Computed values

## Ag2HgCl2Br2 [C2]
HSE06 results
formation energy from the elements: -0.62 eV/atom